At the r²SCAN+rVV10//rev-vdW-DF2 level, the reaction Ti(CH3CH(CH3)OH)(CH3CH(CH3)O)2(NH2)* → Ti(CH3CH(CH3)O)2(NH2)* + CH3CH(CH3)OH* on N/Ti-terminated TiN(100) (remark: this method puts whole depositions too far uphill) shows a ΔE_r (each adsorbed species calculated separately) of 0.39 eV.

At the rev-vdW-DF2//r²SCAN+rVV10 level, the reaction H2(g) + Cl* → H* + HCl(g) (exchange with a surface group; the two bonds swap partners) at a surface Si atom that is rebonded to a step on chlorine-covered silicon (001)-2×1 surface containing rebonded SB steps (surface cell area 4.73 nm²) (remark: not checked against measurements) shows a transition-state energy relative to the adsorbed state of 1.92 eV, a ΔE‡ measured from the infinitely separated reactants of 1.84 eV and a backward barrier from the adsorbed products of 0.97 eV.

According to HISS, the O-site N dopant in amorphous InGaZnO (In/Ga/Zn = 2/2/1) (original O-site coordination: 1 Ga + 2 In at 1.79, 2.10 and 2.12 Å, respectively) (remark: a learned potential made the glass; not checked against measurements, and a related check on crystals missed; a single hole may be bound too weakly; one site in one model) has an effective two-electron correlation energy (U_eff) of 1.78 eV.

At the scalar-relativistic r²SCAN level, a neutral Cu atom interacting with a neutral Ga atom in vacuum (lowest potential curve found, separated-atom asymptote set to zero) (remark: not checked against measurements) shows a V(r = 0.25 Å) of 9294.7 eV, a V(r = 0.3 Å) of 6071.0 eV, a V(r = 0.35 Å) of 4103.8 eV, a V(r = 0.4 Å) of 2760.3 eV, a V(r = 0.45 Å) of 1918.0 eV and a V(r = 0.5 Å) of 1378.8 eV.

According to LDA, antiparallel bilayer PtSe2 sliding from AbC AcB to AbC BaC stacking (-4% in-plane biaxial strain, sites labeled bottom to top, uppercase for anions and lowercase for cations) (remark: not checked against measurements) has a strained lattice constant a (fixed at the isolated layer's value at this strain) of 3.531 Å, a change in the electrostatic potential offset (upper vacuum plateau minus lower) of -203.2 mV, a switchable 2D polarisation (half the magnitude of the change in vertical dipole per unit area) of 0.900 pC/m, an interlayer sliding barrier of 28.35 meV per unit cell, a sliding energy barrier per unit area of 2.625 meV/Å² and a maximum interfacial shear stress between the sliding layers of 667 MPa.

At the DD-PBE0 on HSE06 geometries level, a Ti interstitial (Ti_{i}) in beta-trisilicon tetranitride (P6_3/m) (charge +2, spin 1, about S6 symmetry, nucleus: Si with 4 N at 1.72 to 1.78 Å, 3.47 Å from the atom with the most spin, mean of 6 alike) shows a net unpaired spin inside the atomic Voronoi polyhedron of 0.002 electrons.

At the PBEsol on r²SCAN+rVV10 geometries level, a shorted capacitor of tetragonal (P4mm) KNbO3 (001) between Ir-ended IrAl(001) electrodes (17 cation planes thick, ending in KO, CsCl-type IrAl strained to fit the film, abrupt single-domain model) (remark: the same calculation in r2SCAN+rVV10 missed its lab check; the electrode is strained by up to 6.1%; sensitive to the k-mesh; carriers spilled into the film in r2SCAN+rVV10, so barriers and fields reflect a pinned band edge, not the interface; includes any change in the interface's bonding) shows an electron barrier with polarization pointing away from the electrode minus that with it pointing toward the electrode of 0.69 eV.

At the r²SCAN+rVV10//rev-vdW-DF2 level, the elementary step SiCl3CH3* → SiCl2CH3* + Cl* on the Ni-terminated (100) surface of δ-Ni2Si (axes b < a < c) (remark: the same calculation in rev-vdW-DF2 missed its lab check) shows a forward barrier E_a,fwd, referenced to the adsorbed reactant of 0.59 eV and a transition-state energy referenced to the vapour-phase reactant of -0.67 eV.

According to transition-state theory on rev-vdW-DF2//r²SCAN+rVV10, the reaction Zr(NMe2)4 → Zr(NMe2)3* + NMe2* (Zr(NMe2)4 = tetrakis(dimethylamido)zirconium) at a full inhibitor layer of (dimethylamino)trimethylsilane (bound by SiMe3(NMe2) + H* → SiC3H9* + C2H7N; 3.0 per nm²), less one molecule per cell, on hydroxylated monoclinic ZrO2 (-111) surface with a bridging OH density of 4.5 nm⁻² (1.33 nm² surface unit cell, gas-phase pressure of 10 Pa) (remark: not checked against measurements; from a constrained structure, not a true saddle; other bonds change too; with estimated vibrations) has a log k (base 10, k in s⁻¹) for the surface reaction from the adsorbed state at 250 °C of 3.3.

At the r²SCAN + Boltzmann transport with a constant mean free path level, fluorite-type scandium(II) hydride (cell and coordinates from the r²SCAN meta-GGA) (remark: this method missed its lab check) shows an ordinary R_H (295 K, B → 0) of 0.141 ×10⁻¹⁰ m³/C.

At the ωB97M-V//ωB97X-D3(BJ) level, the gas-phase dissociation FNO2⁻ (much stretched) → FNO + O⁻ (remark: not checked against measurements) shows an energy change on dissociation at 0 K of 3.17 eV.

At the r2SCAN level, an O atom (neighbours Ga at 1.86 Å (which has 4 O), Zn at 1.96 Å (4 O), In at 2.15 Å (6 O); 2.49 Å from the defect) at an O vacancy (charge +2; the missing O was bonded to 1 Ga and 3 Zn; nearest metals Zn at 2.1 Å, Ga at 2.3 Å, Zn at 2.5 Å, Zn at 2.6 Å and Zn at 3.1 Å) in amorphous oxide with a metal composition of In:Ga:Zn = 1:3:6 (remark: not checked against measurements; a learned potential made the glass; includes a lasting rearrangement of the glass; without the cell's charged background, about 0.2 eV higher per unit of positive charge; with the core hole its sign may differ) shows an O 1s binding energy shift in the initial-state approximation, relative to the O mean in the pristine film of -0.38 eV and an O 1s BE shift (initial state only, same atom, defective minus pristine) of -0.49 eV.

At the r²SCAN+rVV10 level, tetragonal (P42/nmc) HfO2 doped with Sn on 3.12% of the cation sites, plus uncompensated vacancies on 1.56% of the O sites (fully relaxed, single Hf31SnO63 SQS) (remark: not checked against measurements; the cell is held, and may deform if free) shows a tr(ε_∞)/3 of 4.83.

According to r²SCAN+rVV10, free-standing monolayer 1H-MoS2 with a vacancy of one Mo and three of its S neighbours (cut from the upper face) (77-atom supercell of the sheet) has a highest filled level relative to the vacuum (upper face) of -5.88 eV and a lowest empty level relative to the vacuum (upper face) of -4.88 eV.

According to r²SCAN + transition-state theory with a kT/h prefactor, O vacancy near the amorphous SiO2/amorphous InGaZnO4 interface (model 2) (0.5 Å into the amorphous InGaZnO4 from interface 2, total charge +1, reaction: H in the O vacancy → the vacancy + H on a nearby anion) (remark: one path at one site in one model; may include a change elsewhere in the stack; not checked against measurements) has a log10 of the ZPE-corrected forward rate constant in s⁻¹ at 125 °C of 0.6, a log10 of the ZPE-corrected forward rate constant in s⁻¹ at 400 °C of 5.8, a log10 of the backward rate constant in s⁻¹, including ZPE correction, at 125 °C of 10.3 and a log10 of the backward rate constant in s⁻¹, including ZPE correction, at 400 °C of 11.6.

At the r2SCAN level, a Ga atom (bonded to 4 O; 3.51 Å from the defect) at an O vacancy (charge +2; the missing O was bonded to 1 Ga and 2 Zn; nearest metals Zn at 2.6 Å, Zn at 2.8 Å, Zn at 2.9 Å, Ga at 2.9 Å and Ga at 3.5 Å) in amorphous InGaZnO4 (remark: not checked against measurements; a learned potential made the glass; without the cell's charged background, about 0.2 eV higher per unit of positive charge; with the core hole its sign may differ) shows a Ga 1s binding energy shift in the initial-state approximation, relative to the Ga mean in the pristine film of 0.35 eV and a Ga 1s BE shift (initial state only, same atom, defective minus pristine) of 0.07 eV.